| Crystal | Space group | System | Theory | Result |
|---|---|---|---|---|
| Hg2As3P | C2 | - | phonons at Γ and the response to a field (r²SCAN) | static permittivity, as AMSET was given it 24.6; polar phonon's effective energy 10 meV |
| MgCdZn2Sb4 | P21 | temperature: 900, bands: hse06, carriers: holes, doping: 19 | phonons at Γ and the response to a field (r²SCAN) | static permittivity, as AMSET was given it 25.1; polar phonon's effective energy 15 meV |
| Ge3TeSe2 | P3m1 | temperature: 600, bands: hse06, carriers: electrons, doping: 19 | phonons at Γ and the response to a field (r²SCAN+rVV10) | static permittivity, as AMSET was given it 74.4; polar phonon's effective energy 22 meV |
| Mg3Bi2 | I-42d | temperature: 600, bands: hse06, carriers: holes, doping: 19 | phonons at Γ and the response to a field (r²SCAN) | static permittivity, as AMSET was given it 15.7; polar phonon's effective energy 27 meV |
| ZnSb2 | Pna21 | - | phonons at Γ and the response to a field (r²SCAN+rVV10) | static permittivity, as AMSET was given it 13.5; polar phonon's effective energy 19 meV |
| Cd2SbAs | Pca21 | - | phonons at Γ and the response to a field (r²SCAN+rVV10) | static permittivity, as AMSET was given it 29.0 |
| MgHgCd2Se4 | I-42m | - | phonons at Γ and the response to a field (r²SCAN+rVV10) | static permittivity, as AMSET was given it 11.1; polar phonon's effective energy 19 meV |
| SrGa2P2 | P2/m | temperature: 900, bands: hse06, carriers: holes, doping: 19 | phonons at Γ and the response to a field (r²SCAN) | static permittivity, as AMSET was given it 16.2; polar phonon's effective energy 32 meV |
| Na2InAlSn4 | P21 | temperature: 900, bands: hse06, carriers: electrons, doping: 19 | phonons at Γ and the response to a field (r²SCAN) | static permittivity, as AMSET was given it 24.5; polar phonon's effective energy 13 meV |
| alpha-GeTe | R3m | temperature: 600, bands: hse06, carriers: electrons, doping: 19 | phonons at Γ and the response to a field (r²SCAN+rVV10) | static permittivity, as AMSET was given it 81.4; polar phonon's effective energy 20 meV |
| AgTe4 | C2 | temperature: 600, bands: hse06, carriers: electrons, doping: 19 | phonons at Γ and the response to a field (r²SCAN+rVV10) | static permittivity, as AMSET was given it 38.3; polar phonon's effective energy 11 meV |
| Ag2GaAlTe4 | I-4 | temperature: 600, bands: hse06, carriers: electrons, doping: 19 | phonons at Γ and the response to a field (r²SCAN) | static permittivity, as AMSET was given it 10.8; polar phonon's effective energy 24 meV |
| MgCd7Te16 | P-4 | - | phonons at Γ and the response to a field (r²SCAN+rVV10) | static permittivity, as AMSET was given it 12.5; polar phonon's effective energy 16 meV |
| RbGaSb4 | Pnma | temperature: 300, bands: hse06, carriers: holes, doping: 19 | phonons at Γ and the response to a field (r²SCAN+rVV10) | static permittivity, as AMSET was given it 12.6; polar phonon's effective energy 13 meV |
| GaPSe4 | P-42c | - | phonons at Γ and the response to a field (r²SCAN+rVV10) | static permittivity, as AMSET was given it 7.6; polar phonon's effective energy 26 meV |
| CuTeSeBr | P21/c | temperature: 600, bands: hse06, carriers: holes, doping: 19 | phonons at Γ and the response to a field (r²SCAN+rVV10) | static permittivity, as AMSET was given it 11.9; polar phonon's effective energy 14 meV |
| BiGeTe3 | R-3 | temperature: 600, bands: hse06, carriers: holes, doping: 19 | phonons at Γ and the response to a field (r²SCAN+rVV10) | static permittivity, as AMSET was given it 27.8; polar phonon's effective energy 15 meV |
| AgScSe2 | R-3m | temperature: 300, bands: hse06, carriers: holes, doping: 19 | phonons at Γ and the response to a field (r²SCAN) | static permittivity, as AMSET was given it 27.3; polar phonon's effective energy 23 meV |
| In4S3 | Pnnm | temperature: 600, bands: hse06, carriers: holes, doping: 19 | phonons at Γ and the response to a field (r²SCAN+rVV10) | static permittivity, as AMSET was given it 24.9; polar phonon's effective energy 21 meV |
| Be3P2 | I-42d | temperature: 300, bands: hse06, carriers: electrons, doping: 19 | phonons at Γ and the response to a field (r²SCAN+rVV10) | static permittivity, as AMSET was given it 15.2; polar phonon's effective energy 65 meV |
| SrPb4Se5 | I4/m | temperature: 600, bands: hse06, carriers: holes, doping: 19 | phonons at Γ and the response to a field (r²SCAN+rVV10) | static permittivity, as AMSET was given it 92.2; polar phonon's effective energy 18 meV |
| Ag2SiTe3 | Cmc21 | temperature: 600, bands: hse06, carriers: holes, doping: 19 | phonons at Γ and the response to a field (r²SCAN+rVV10) | static permittivity, as AMSET was given it 12.0; polar phonon's effective energy 20 meV |
| Na2AuP | Cmcm | temperature: 600, bands: hse06, carriers: electrons, doping: 19 | phonons at Γ and the response to a field (r²SCAN) | static permittivity, as AMSET was given it 21.8; polar phonon's effective energy 23 meV |
| W3Te4Se2 | C2/c | temperature: 900, bands: hse06, carriers: electrons, doping: 19 | phonons at Γ and the response to a field (r²SCAN+rVV10) | static permittivity, as AMSET was given it 14.0; polar phonon's effective energy 25 meV |